Calculated properties

## SiO₂ on Si₀.₇₅Ge₀.₂₅(001) pseudomorphic to Si, Si dangling bond (backed by two Si and one Ge, a model of the Pb1 centre) near the interface, 1.0 Å into the Si0.75Ge0.25 from interface 1, total charge +1, reaction: Si-H + H in a bond of the channel → bare Si + H2
r2SCAN + transition-state theory with a kT/h prefactor results
remark: one path at one site in one model; an end point may not be fully relaxed; the same calculation in HSE06 missed its lab check
log10 k_r (s⁻¹, ZPE-corrected, T = 125 °C): 6.6
log10 k_r (s⁻¹, ZPE-corrected, T = 400 °C): 9.4